Simulation summary

Task: estimate the r2SCAN meta-GGA result for tetragonal Be12Ti.
Answer: resistivity times mean free path along worst axis 16.8 ×10⁻¹⁶ Ω m²

Q: What does r2SCAN meta-GGA give for Ca3Zr3WN8 (R-3m)?
A: The electrons per atom (filled shells, Zr 4d) is 2.0, the band centre from the valence band top (filled shells, Zr 4d) is -3.02 eV, the electrons per atom (filled shells, W 5d) is 3.4, the band centre from the valence band top (filled shells, W 5d) is -4.07 eV, the electrons per atom (filled shells, N 2p) is 4.3 and the band centre from the valence band top (filled shells, N 2p) is -2.37 eV.

Q: What does r2SCAN meta-GGA give for GaMgLa2N (P4/mmm, #123)?
A: The field gradient Vzz (La) is -21.3 ×10²¹ V/m², the field gradient's asymmetry (La) is 0.37, the quadrupole coupling size (La) is 106 MHz, the highest NQR line (La) is 22.4 MHz, the field gradient Vzz (Mg) is -3.44 ×10²¹ V/m² and the field gradient's asymmetry (Mg) is 0.00.

Q: What does r²SCAN+rVV10 shifted to the HSE06 gap give for UBaRbS4 (I4mm, #107)?
A: The refractive index at long wavelengths is 2.31, the electronic permittivity is 5.33, the refractive index at 589 nm is 2.54, the birefringence at long wavelengths is 0.042, the birefringence at 589 nm is 0.016 and the onset of direct absorption at 1 per μm is 2.43 eV.